First-principles data

an isolated pair of neutral Fe and Ag atoms, lowest electronic state found, relative to the separate atoms by scalar-relativistic Hartree-Fock (remark: not checked against measurements) → E_int at R = 1.3 Å 41.22 eV, E_int at R = 1.4 Å 27.08 eV, E_int at R = 1.5 Å 17.91 eV, E_int at R = 1.6 Å 11.91 eV, E_int at R = 1.8 Å 5.269 eV, E_int at R = 2 Å 2.202 eV
isolated neutral Na–Co atom pair, zero of energy at infinitely separated atoms, lowest electronic state obtained by scalar-relativistic PBE0 (remark: not checked against measurements) → E_int at R = 0.45 Å 799.3 eV, E_int at R = 0.5 Å 580.0 eV, E_int at R = 0.6 Å 328.3 eV, E_int at R = 0.7 Å 200.2 eV, E_int at R = 0.8 Å 126.0 eV, E_int at R = 0.9 Å 78.58 eV